First-principles data

r2SCAN predicts that a neutral vacant silicon site in Ni$_3$RuSi$_8$ in No. 221 (relative to the pure elements, supercell of 24 atoms) has a formation energy of 1.75 eV.
PET-OMat-S (machine-learned potential) gives neutral copper in an interstitial position in elemental silicon-I (relative to the pure elements, supercell of 32 atoms) a formation energy of 1.61 eV.